## monoclinic ordered Ta₀.₅Nb₀.₅Re [C2/m]
PBEsol results
formation enthalpy: -0.17 eV per atom